{"formula": "ZnSbO2Cl", "sg": "P21/m", "case": "121Sb Mössbauer spectrum", "xc": "r2SCAN+rVV10", "Sb isomer shift relative to InSb [mm/s]": -5.33, "Sb quadrupole coupling constant [mm/s]": 13.66, "V_zz(Sb) [×10²¹ V/m²]": -31.2, "η_Q(Sb)": 0.19}
{"formula": "ThTl₃Sb₃Se₈", "sg": "R3̄m, rhombohedral", "case": "121Sb Mössbauer parameters", "xc": "r2SCAN+rVV10", "Sb isomer shift relative to InSb [mm/s]": -7.88, "Sb quadrupole coupling constant [mm/s]": -1.20, "V_zz(Sb) [×10²¹ V/m²]": 2.74, "η_Q(Sb)": 0.16}
{"formula": "BaSbF₅", "sg": "Pbcm, orthorhombic", "case": "121Sb Mössbauer parameters", "xc": "DFT (r2SCAN)", "Sb isomer shift relative to InSb [mm/s]": -5.65, "Sb quadrupole coupling constant [mm/s]": 13.27, "V_zz(Sb) [×10²¹ V/m²]": -30.3, "η_Q(Sb)": 0.17}
{"formula": "Cu5Sb2", "sg": "Ibam", "case": "121Sb Mössbauer spectrum", "xc": "DFT (r2SCAN)", "Sb isomer shift relative to InSb [mm/s]": 0.02, "Sb quadrupole coupling constant [mm/s]": 1.18, "V_zz(Sb) [×10²¹ V/m²]": -2.69, "η_Q(Sb)": 0.80}
{"formula": "ZnTi₄SbN₂", "sg": "P6̄m2, hexagonal", "case": "121Sb Mössbauer parameters", "xc": "DFT (r2SCAN)", "Sb isomer shift relative to InSb [mm/s]": 0.20, "Sb quadrupole coupling constant [mm/s]": 9.35, "V_zz(Sb) [×10²¹ V/m²]": -21.3, "η_Q(Sb)": 0.00}
{"formula": "In12Bi3Sb", "sg": "P4/mmm", "case": "121Sb Mössbauer spectrum", "xc": "r2SCAN+rVV10", "Sb isomer shift relative to InSb [mm/s]": -2.86, "Sb quadrupole coupling constant [mm/s]": -0.99, "V_zz(Sb) [×10²¹ V/m²]": 2.25, "η_Q(Sb)": 0.00}
{"formula": "Ba4Sb2O9", "sg": "P63/mmc", "case": "121Sb Mössbauer spectrum", "xc": "DFT (r2SCAN)", "Sb isomer shift relative to InSb [mm/s]": 7.36, "Sb quadrupole coupling constant [mm/s]": -4.37, "V_zz(Sb) [×10²¹ V/m²]": 9.96, "η_Q(Sb)": 0.00}
{"formula": "Tl2AcSbTe4", "sg": "P2/m", "case": "121Sb Mössbauer spectrum", "xc": "r2SCAN+rVV10", "Sb isomer shift relative to InSb [mm/s]": -6.83, "Sb quadrupole coupling constant [mm/s]": 1.48, "V_zz(Sb) [×10²¹ V/m²]": -3.38, "η_Q(Sb)": 0.70}
{"formula": "La₆GeSb₂S₃", "sg": "C2/m, monoclinic", "case": "121Sb Mössbauer parameters", "xc": "r2SCAN+rVV10", "Sb isomer shift relative to InSb [mm/s]": 1.12, "Sb quadrupole coupling constant [mm/s]": -0.90, "V_zz(Sb) [×10²¹ V/m²]": 2.04, "η_Q(Sb)": 0.67}
{"formula": "InNi₄Sb₁₂", "sg": "Im3̄, cubic", "case": "121Sb Mössbauer parameters", "xc": "DFT (r2SCAN)", "Sb isomer shift relative to InSb [mm/s]": -1.83, "Sb quadrupole coupling constant [mm/s]": 4.51, "V_zz(Sb) [×10²¹ V/m²]": -10.3, "η_Q(Sb)": 0.72}
{"formula": "YbPb₂SbO₆", "sg": "C2/m, monoclinic", "case": "121Sb Mössbauer parameters", "xc": "DFT (r2SCAN)", "Sb isomer shift relative to InSb [mm/s]": 8.32, "Sb quadrupole coupling constant [mm/s]": 1.75, "V_zz(Sb) [×10²¹ V/m²]": -4.00, "η_Q(Sb)": 0.22}
{"formula": "Ni₄SrSb₁₂", "sg": "Im3̄, cubic", "case": "121Sb Mössbauer parameters", "xc": "DFT (r2SCAN)", "Sb isomer shift relative to InSb [mm/s]": -1.73, "Sb quadrupole coupling constant [mm/s]": 3.77, "V_zz(Sb) [×10²¹ V/m²]": -8.60, "η_Q(Sb)": 0.57}
{"formula": "Sc10Sb3Te3", "sg": "P-62m", "case": "121Sb Mössbauer spectrum", "xc": "DFT (r2SCAN)", "Sb isomer shift relative to InSb [mm/s]": 1.83, "Sb quadrupole coupling constant [mm/s]": -1.99, "V_zz(Sb) [×10²¹ V/m²]": 4.54, "η_Q(Sb)": 0.22}
{"formula": "LaSbTe", "sg": "P4/nmm", "case": "121Sb Mössbauer spectrum", "xc": "r2SCAN+rVV10", "Sb isomer shift relative to InSb [mm/s]": -1.20, "Sb quadrupole coupling constant [mm/s]": 20.61, "V_zz(Sb) [×10²¹ V/m²]": -47.0, "η_Q(Sb)": 0.00}
{"formula": "Bi₃La₆SbSe₂", "sg": "C2/m, monoclinic", "case": "121Sb Mössbauer parameters", "xc": "r2SCAN+rVV10", "Sb isomer shift relative to InSb [mm/s]": 1.11, "Sb quadrupole coupling constant [mm/s]": 0.94, "V_zz(Sb) [×10²¹ V/m²]": -2.15, "η_Q(Sb)": 0.13}
{"formula": "chalcopyrite ZnGeSb2", "sg": "I-42d", "case": "121Sb Mössbauer spectrum", "xc": "r2SCAN+rVV10", "Sb isomer shift relative to InSb [mm/s]": 0.16, "Sb quadrupole coupling constant [mm/s]": 12.44, "V_zz(Sb) [×10²¹ V/m²]": -28.4, "η_Q(Sb)": 0.68}
{"formula": "paraelectric antimony sulfoiodide", "case": "121Sb Mössbauer parameters", "xc": "r2SCAN+rVV10", "Sb isomer shift relative to InSb [mm/s]": -6.40, "Sb quadrupole coupling constant [mm/s]": 8.78, "V_zz(Sb) [×10²¹ V/m²]": -20.0, "η_Q(Sb)": 0.10}
{"formula": "MgRh2Sb", "sg": "Fm-3m", "case": "121Sb Mössbauer spectrum", "xc": "DFT (r2SCAN)", "Sb isomer shift relative to InSb [mm/s]": 3.37, "Sb quadrupole coupling constant [mm/s]": 0.00}
{"formula": "AuSbAs₂", "sg": "C2/m, monoclinic", "case": "121Sb Mössbauer parameters", "xc": "DFT (r2SCAN)", "Sb isomer shift relative to InSb [mm/s]": -2.96, "Sb quadrupole coupling constant [mm/s]": 5.46, "V_zz(Sb) [×10²¹ V/m²]": -12.5, "η_Q(Sb)": 0.27}
{"formula": "Fe2HfSb", "sg": "Fm-3m", "case": "121Sb Mössbauer spectrum", "xc": "DFT (r2SCAN)", "Sb isomer shift relative to InSb [mm/s]": 4.08, "Sb quadrupole coupling constant [mm/s]": 0.85, "V_zz(Sb) [×10²¹ V/m²]": -1.93, "η_Q(Sb)": 0.00}
{"formula": "Cr₂Na₂SbS₆", "sg": "C2/m, monoclinic", "case": "121Sb Mössbauer parameters", "xc": "DFT (r2SCAN)", "Sb isomer shift relative to InSb [mm/s]": -4.29, "Sb quadrupole coupling constant [mm/s]": 1.81, "V_zz(Sb) [×10²¹ V/m²]": -4.13, "η_Q(Sb)": 0.39}
{"formula": "Sc₄CBiSb", "sg": "Cmcm, orthorhombic", "case": "121Sb Mössbauer parameters", "xc": "DFT (r2SCAN)", "Sb isomer shift relative to InSb [mm/s]": 1.73, "Sb quadrupole coupling constant [mm/s]": 2.27, "V_zz(Sb) [×10²¹ V/m²]": -5.18, "η_Q(Sb)": 0.07}
{"formula": "Rh₄Sc₃Sb", "sg": "R3̄m, rhombohedral", "case": "121Sb Mössbauer parameters", "xc": "DFT (r2SCAN)", "Sb isomer shift relative to InSb [mm/s]": 2.84, "Sb quadrupole coupling constant [mm/s]": 1.47, "V_zz(Sb) [×10²¹ V/m²]": -3.36, "η_Q(Sb)": 0.00}
{"formula": "AlIr₂Ta₂Sb", "sg": "I4̄2d, tetragonal", "case": "121Sb Mössbauer parameters", "xc": "DFT (r2SCAN)", "Sb isomer shift relative to InSb [mm/s]": 3.03, "Sb quadrupole coupling constant [mm/s]": -0.49, "V_zz(Sb) [×10²¹ V/m²]": 1.11, "η_Q(Sb)": 0.00}
{"formula": "ordered GaSb₀.₅P₀.₅", "sg": "P4̄m2, tetragonal", "case": "121Sb Mössbauer parameters", "xc": "r2SCAN+rVV10", "Sb isomer shift relative to InSb [mm/s]": 1.10, "Sb quadrupole coupling constant [mm/s]": -2.05, "V_zz(Sb) [×10²¹ V/m²]": 4.67, "η_Q(Sb)": 0.00}
{"formula": "BiSb", "sg": "Pmma", "case": "121Sb Mössbauer spectrum", "xc": "r2SCAN+rVV10", "Sb isomer shift relative to InSb [mm/s]": -2.50, "Sb quadrupole coupling constant [mm/s]": -3.16, "V_zz(Sb) [×10²¹ V/m²]": 7.21, "η_Q(Sb)": 0.31}
{"formula": "CrLi₄SbO₆", "sg": "C2, monoclinic", "case": "121Sb Mössbauer parameters", "xc": "DFT (r2SCAN)", "Sb isomer shift relative to InSb [mm/s]": 7.60, "Sb quadrupole coupling constant [mm/s]": -1.07, "V_zz(Sb) [×10²¹ V/m²]": 2.44, "η_Q(Sb)": 0.90}
{"formula": "Pd₂MgSb", "sg": "Fm3̄m, cubic", "case": "121Sb Mössbauer parameters", "xc": "DFT (r2SCAN)", "Sb isomer shift relative to InSb [mm/s]": 1.07, "Sb quadrupole coupling constant [mm/s]": 0.00}
{"formula": "Cr4SbSe8", "sg": "R-3m", "case": "121Sb Mössbauer spectrum", "xc": "DFT (r2SCAN)", "Sb isomer shift relative to InSb [mm/s]": -6.86, "Sb quadrupole coupling constant [mm/s]": 2.92, "V_zz(Sb) [×10²¹ V/m²]": -6.65, "η_Q(Sb)": 0.00}
{"formula": "Pd₇CaSb₂", "sg": "I4/mmm, tetragonal", "case": "121Sb Mössbauer parameters", "xc": "DFT (r2SCAN)", "Sb isomer shift relative to InSb [mm/s]": 1.47, "Sb quadrupole coupling constant [mm/s]": 2.45, "V_zz(Sb) [×10²¹ V/m²]": -5.60, "η_Q(Sb)": 0.00}
{"formula": "In₄Au₃Ba₂Sb", "sg": "P4̄m2, tetragonal", "case": "121Sb Mössbauer parameters", "xc": "DFT (r2SCAN)", "Sb isomer shift relative to InSb [mm/s]": -1.46, "Sb quadrupole coupling constant [mm/s]": 7.48, "V_zz(Sb) [×10²¹ V/m²]": -17.1, "η_Q(Sb)": 0.00}
{"formula": "Ni3Sn5Sb", "sg": "P2/m", "case": "121Sb Mössbauer spectrum", "xc": "DFT (r2SCAN)", "Sb isomer shift relative to InSb [mm/s]": -0.73, "Sb quadrupole coupling constant [mm/s]": -5.98, "V_zz(Sb) [×10²¹ V/m²]": 13.6, "η_Q(Sb)": 0.92}